First-principles data

| compound | symmetry | system | method | remark | result |
|---|---|---|---|---|---|
| HgIn<sub>4</sub>P<sub>4</sub>S | No. 160 | point defect Ge<sub>In</sub> (site 2 of 4), substituted fraction x = 1/16 | r2SCAN meta-GGA | - | cell length a 4.172 Å; c lattice constant 51.10 Å; average distance from the dopant site to its 4 nearest neighbors 2.428 Å; relative change in volume per atom -0.557 % |
| HfS<sub>3</sub>Se<sub>3</sub>Zr<sub>2</sub> | No. 146 | - | HSE06+D3 | - | cell length a 6.413 Å; c lattice constant 18.54 Å; mass density 5.235 g/cm^3; ⟨d<sub>NN</sub>⟩ 2.580 Å; average interlayer spacing 6.181 Å |
| Al6C3N2 | R-3m | Si substituting for C (4-fold site), 1 in 12 | r2SCAN meta-GGA | - | cell length a 3.287 Å; c lattice constant 40.84 Å; average distance from the dopant site to its 4 nearest neighbors 2.241 Å; relative change in volume per atom 3.351 % |
| Ir<sub>3</sub>VY<sub>2</sub> | No. 166 | point defect W<sub>V</sub>, substituted fraction x = 1/4 | r2SCAN meta-GGA | - | cell length a 5.566 Å; c lattice constant 12.00 Å; average distance from the dopant site to its 6 nearest neighbors 2.591 Å; relative change in volume per atom 0.918 % |
| BRu<sub>2</sub>Si<sub>2</sub>Y<sub>2</sub> | No. 12 | point defect C<sub>B</sub>, substituted fraction x = 1/4 | r2SCAN meta-GGA | - | cell length a 10.79 Å; cell length b 4.120 Å; c lattice constant 6.906 Å; average distance from the dopant site to its 2 nearest neighbors 1.876 Å; relative change in volume per atom -0.688 % |
| Al<sub>10</sub>CuPtW<sub>4</sub> | No. 69 | point defect Ge<sub>Al</sub> (next to 6 Al, 1 Cu, 1 Pt and 4 W), substituted fraction x = 1/20 | r2SCAN meta-GGA | - | cell length a 7.596 Å; cell length b 7.593 Å; c lattice constant 16.47 Å; average distance from the dopant site to its 12 nearest neighbors 2.795 Å; relative change in volume per atom 0.308 % |
| YNbO<sub>4</sub> (yttrium niobate) | No. 13 | - | r2SCAN meta-GGA | - | cell length a 5.107 Å; cell length b 5.431 Å; c lattice constant 5.312 Å |
| Al<sub>2</sub>As<sub>3</sub>In | No. 36 | point defect Se<sub>As</sub> (next to 3 Al and 1 In), 16.7% Se substitution | r2SCAN meta-GGA | - | cell length a 12.53 Å; cell length b 7.182 Å; c lattice constant 6.677 Å; average distance from the dopant site to its 4 nearest neighbors 2.597 Å; relative change in volume per atom 2.036 % |
| Al<sub>2</sub>CuPd | No. 225 | point defect Au<sub>Pd</sub>, substituted fraction x = 1/8 | r2SCAN meta-GGA | - | cell length a 6.031 Å; average distance from the dopant site to its 8 nearest neighbors 2.652 Å; relative change in volume per atom 0.793 % |
| wurtz-kesterite CoLi<sub>2</sub>S<sub>4</sub>Sn | - | point defect Na<sub>Li</sub> (site 2 of 2), substituted fraction x = 1/8 | r2SCAN meta-GGA | - | cell length a 6.397 Å; cell length b 6.727 Å; c lattice constant 10.30 Å; average distance from the dopant site to its 4 nearest neighbors 2.673 Å; relative change in volume per atom 2.272 % |
| Ba5Ga2Al3Sn | P-6m2 | - | r2SCAN meta-GGA | - | cell length a 5.989 Å; c lattice constant 11.20 Å |
| CsCl-type cobalt monosilicide | - | point defect Ti<sub>Co</sub>, 25% Ti substitution | r2SCAN meta-GGA | - | cell length a 2.840 Å; average distance from the dopant site to its 8 nearest neighbors 2.459 Å; relative change in volume per atom 8.609 % |
| gamma2-Al<sub>8</sub>Cr<sub>5</sub> | - | point defect Ge<sub>Al</sub> (next to 9 Al and 3 Cr), substituted fraction x = 1/16 | r2SCAN meta-GGA | doubtful | cell length a 13.06 Å; c lattice constant 7.855 Å; average distance from the dopant site to its 12 nearest neighbors 2.688 Å; relative change in volume per atom 0.337 % |
| full-Heusler Fe<sub>2</sub>MnSi | - | point defect Re<sub>Mn</sub>, substituted fraction x = 1/8 | DFT (PBEsol) | - | cell length a 5.545 Å; average distance from the dopant site to its 8 nearest neighbors 2.410 Å; relative change in volume per atom 1.391 % |
| Fe11Si5 | Pm-3m | Ge substituting for Si (site 2 of 3), 1 in 10 | DFT (PBEsol) | - | cell length a 5.515 Å; average distance from the dopant site to its 8 nearest neighbors 2.438 Å; relative change in volume per atom 0.697 % |
| CdPbSe<sub>4</sub>Sn<sub>2</sub> | No. 2 | point defect In<sub>Pb</sub>, substituted fraction x = 1/4 | r2SCAN meta-GGA | - | cell length a 4.219 Å; cell length b 7.278 Å; c lattice constant 7.375 Å; average distance from the dopant site to its 6 nearest neighbors 2.978 Å; relative change in volume per atom -1.232 % |
| NaGaO<sub>2</sub> (sodium gallate) | No. 122 | point defect Li<sub>Na</sub>, substituted fraction x = 1/8 | r2SCAN meta-GGA | - | cell length a 5.108 Å; c lattice constant 7.760 Å; average distance from the dopant site to its 4 nearest neighbors 2.169 Å; relative change in volume per atom -1.710 % |
| AlGa<sub>3</sub>In<sub>3</sub>P<sub>7</sub> | No. 160 | point defect Zn<sub>In</sub> (site 3 of 3), substituted fraction x = 1/9 | r2SCAN meta-GGA | - | cell length a 3.970 Å; c lattice constant 68.49 Å; average distance from the dopant site to its 4 nearest neighbors 2.351 Å; relative change in volume per atom -1.428 % |
| beta-tungsten disilicide | - | point defect Pt<sub>W</sub>, substituted fraction x = 1/9 | r2SCAN meta-GGA | - | cell length a 4.600 Å; c lattice constant 6.615 Å; average distance from the dopant site to its 10 nearest neighbors 2.648 Å; relative change in volume per atom 1.528 % |
| rock-salt tantalum carbide | - | point defect Ru<sub>Ta</sub>, substituted fraction x = 1/16 | r2SCAN meta-GGA | - | cell length a 4.455 Å; average distance from the dopant site to its 6 nearest neighbors 2.234 Å; relative change in volume per atom -0.457 % |
| AlB2-type zirconium diboride | - | point defect Nb<sub>Zr</sub>, substituted fraction x = 1/8 | r2SCAN meta-GGA | - | cell length a 3.158 Å; c lattice constant 3.522 Å; average distance from the dopant site to its 12 nearest neighbors 2.518 Å; relative change in volume per atom -1.429 % |
| Li<sub>2</sub>PtO<sub>3</sub> (lithium platinate) | No. 12 | point defect Pb<sub>Li</sub> (site 1 of 3), substituted fraction x = 1/12 | r2SCAN meta-GGA | - | cell length a 5.338 Å; cell length b 9.174 Å; c lattice constant 5.281 Å; average distance from the dopant site to its 6 nearest neighbors 2.367 Å; relative change in volume per atom 8.402 % |
| ordered In<sub>0.5</sub>Al<sub>0.5</sub>P<sub>0.5</sub>As<sub>0.5</sub> | No. 115 | point defect C<sub>P</sub>, substituted fraction x = 1/8 | r2SCAN meta-GGA | - | cell length a 4.030 Å; c lattice constant 11.56 Å; average distance from the dopant site to its 4 nearest neighbors 2.121 Å; relative change in volume per atom -2.966 % |
| HfO<sub>8</sub>SiTi<sub>2</sub> | No. 10 | - | r2SCAN meta-GGA | - | cell length a 4.521 Å; cell length b 2.974 Å; c lattice constant 9.159 Å |